[PBEsol] bismuth aluminum oxide BiAlO₃, thin film exposing the (001) face, thickness ≈ 10 Å, indices referred to the ordered cell, Y substituted for the outermost Bi: ionization energy = 5.68 eV
[PBEsol] zirconium nickel sulfide Zr₂NiS₄ [Cm], (010) face, 9.1 Å thick layer: electron affinity = 4.50 eV
[r2SCAN] Pb₅CdSe₃Te₃ [Pmm2], substitutional gold impurity at the lead site (site 3 of 5), 1/10 substitution: theoretical widest gap near the Fermi level = 0.466 eV, theoretical gap between filled and empty levels = 0.000 eV
[LDA] AuCu [Pm-3m], (110) surface, 4.3 Å film (remark: doubtful): density of states within about 0.2 eV of the Fermi level = 0.376 states/eV per atom
[TPSSh] In₂GaBAs₄ [Pmm2], neutral gallium-on-boron antisite defect, calculated in a cell of 32 atoms: theoretical widest gap near the Fermi level = 0.589 eV, theoretical gap between filled and empty levels = 0.589 eV
[PET-MAD-S 1.6 (machine-learned potential)] Ga6N5Sb [Pm], neutral Cu interstitial, 24-atom cell, from the pure elements: defect formation energy = 2.81 eV
[r²SCAN+SOC] intermetallic HfPd₂Cu [Pmmn], substitutional titanium impurity at the hafnium site, 1/8 substitution: density of states within about 0.4 eV of the Fermi level = 0.411 states/eV per atom
[r²SCAN+D3(BJ)] ordered In₀.₆₂₅Ga₀.₃₇₅Se [P3m1], substitutional silicon impurity at the indium site (site 5 of 5), 1/15 substitution: substitution energy = 1.96 eV